{"formula": "gas-phase reaction CH3CH2OH + cyclo[CH2SiH2CH2SiH2] → CH3CH2OSiH2CH2SiH2CH3", "case": "second reactant: a molecular model of a carbosilane ring of two Si; surface modeled: a low-k organosilicate", "xc": "r²SCAN-D4//ωB97X-D3(BJ)", "remark": "not checked against measurements", "molar reaction enthalpy ΔrH at T = 298 K [kJ mol⁻¹]": -182.3}
{"formula": "clean Ir(111)", "case": "ordered monolayer of the thiol C12H26S (R-SH → RS* + ½ H2, R = dodecyl), packing density 3.93 molecules/nm², 1 per supercell", "xc": "rev-vdW-DF2", "remark": "this kind of calculation missed its lab check; such tilts were far too large", "tail tilt angle θ from the surface normal [degrees]": 46}
{"formula": "amorphous Ga-Zn-O with Ga:Zn = 2:1", "case": "O atom (bonded to 2 Ga and 1 Zn; 2.43 Å from the defect) at an O vacancy holding two H (charge 0; as two H on metals; the missing O was bonded to 3 Ga; nearest metals Ga at 1.6 Å, Ga at 2.2 Å, Ga at 3.1 Å, Zn at 3.2 Å and Ga at 3.3 Å)", "xc": "HSE06 on r²SCAN geometries", "remark": "such values missed their lab check; a learned potential made the glass; the sign means little, as η is near 1", "electric quadrupole coupling constant C_Q of the O-17 nucleus [MHz]": -3.61}
{"formula": "zinc-blende GeSi", "sg": "F4̄3m, #216", "case": "germanium-site platinum (Pt_Ge), ordered structure, neutral charge state, defect concentration 1×10²⁰ cm⁻³", "xc": "r²SCAN + T-matrix and Boltzmann transport", "remark": "this method missed its lab check; rough, as its electronic state depends on the k-points; the real, disordered material conducts heat much less well; rough, as an atom is too loosely held to be harmonic", "mean rate of pure mass-difference scattering of phonons by defects at 0.5 THz [ns⁻¹]": 0.029, "mean rate of pure mass-difference scattering of phonons by defects at 1 THz [ns⁻¹]": 0.62, "mean rate of pure mass-difference scattering of phonons by defects at 1.5 THz [ns⁻¹]": 5.9, "mean rate of pure mass-difference scattering of phonons by defects at 2 THz [ns⁻¹]": 78, "mean rate of pure mass-difference scattering of phonons by defects at 3 THz [ns⁻¹]": 56, "mean rate of pure mass-difference scattering of phonons by defects at 4 THz [ns⁻¹]": 38}